{"formula": "IrPdGe2", "sg": "Pmn21, no. 31", "case": "neutral boron interstitial (B_{i}), 32-atom cell, from the pure elements", "xc": "PET-MAD-S 1.6 (machine-learned potential)", "defect formation energy [eV]": 1.75}
{"formula": "Ti2PtPd", "sg": "Cmmm, no. 65", "case": "neutral platinum-on-titanium antisite defect (PtTi), 32-atom cell, from the pure elements", "xc": "MACE-MPA-0 (machine-learned potential)", "defect formation energy [eV]": -0.35}
{"formula": "FePt2Ga", "sg": "I4/mmm", "case": "neutral Pt vacancy, 32-atom cell, from the pure elements", "xc": "r2SCAN", "defect formation energy [eV]": 1.47}
{"formula": "In2Ga4As5Sb", "sg": "Pm", "case": "neutral As vacancy (site 2 of 5), 48-atom cell, from the pure elements", "xc": "SCAN+rVV10", "remark": "doubtful: it includes the strain energy of another functional's geometry", "defect formation energy [eV]": 2.58}
{"formula": "Sc6ZrSe8", "sg": "I4/mmm, no. 139", "case": "neutral zirconium interstitial (Zr_{i}), 30-atom cell, from the pure elements", "xc": "optPBE-vdW", "remark": "doubtful", "defect formation energy [eV]": 0.67}
{"formula": "Zr6CO", "sg": "R32, no. 155", "case": "neutral vacancy on the zirconium sublattice (VZr) (next to 2 O), 32-atom cell, from the pure elements", "xc": "r2SCAN+D3(BJ)", "defect formation energy [eV]": 3.11}
{"formula": "BaPtAl2", "sg": "Cmcm, no. 63", "case": "neutral aluminum-on-platinum antisite defect (AlPt), 32-atom cell, from the pure elements", "xc": "MACE-MPA-0 (machine-learned potential)", "defect formation energy [eV]": 2.40}
{"formula": "Ba8AuAg3", "sg": "R-3m, no. 166", "case": "neutral vacancy on the barium sublattice (VBa) (next to 2 Ag and 1 Au), 24-atom cell, from the pure elements", "xc": "r2SCAN+D4+SOC", "remark": "doubtful: it includes the strain energy of another functional's geometry", "defect formation energy [eV]": 1.68}
{"formula": "TaNb2MoS8", "sg": "Pmm2, no. 25", "case": "neutral vacancy on the sulfur sublattice (VS) (site 2 of 4), 24-atom cell, from the pure elements", "xc": "rVV10", "defect formation energy [eV]": 2.46}
{"formula": "Ga7P4AsSb2", "sg": "Cm, no. 8", "case": "neutral lithium interstitial (Li_{i}), 28-atom cell, from the pure elements", "xc": "MS0", "remark": "doubtful: it includes the strain energy of another functional's geometry", "defect formation energy [eV]": 0.59}
{"formula": "Y2CoZn", "sg": "P4/mmm, no. 123", "case": "neutral yttrium-on-zinc antisite defect (YZn), 32-atom cell, from the pure elements", "xc": "PBEsol", "defect formation energy [eV]": 1.87}
{"formula": "Pd5CuIn2", "sg": "Pbam, no. 55", "case": "neutral nitrogen interstitial (N_{i}), 32-atom cell, from the pure elements", "xc": "optB88-vdW", "remark": "doubtful: it includes the strain energy of another functional's geometry", "defect formation energy [eV]": 1.98}
{"formula": "LaZrGe", "sg": "I4/mmm", "case": "neutral Ge vacancy, 30-atom cell, from the pure elements", "xc": "PET-OMAD-S (machine-learned potential)", "defect formation energy [eV]": 3.01}
{"formula": "Y4Zn3Ga", "sg": "R-3m, no. 166", "case": "neutral vacancy on the yttrium sublattice (VY) (next to 1 Ga and 7 Zn), 32-atom cell, from the pure elements", "xc": "HSE06", "remark": "doubtful: it includes the strain energy of another functional's geometry", "defect formation energy [eV]": 2.44}
{"formula": "MgB2F8", "sg": "C2/m, no. 12", "case": "neutral vacancy on the boron sublattice (VB), 33-atom cell, from the pure elements", "xc": "HSE06+D3(BJ)", "remark": "doubtful: it includes the strain energy of another functional's geometry", "defect formation energy [eV]": 14.22}
{"formula": "PbSn2ZnS4", "sg": "Cm, no. 8", "case": "neutral vacancy on the tin sublattice (VSn) (3-fold site), 32-atom cell, from the pure elements", "xc": "SCAN", "remark": "doubtful: it includes the strain energy of another functional's geometry", "defect formation energy [eV]": 1.74}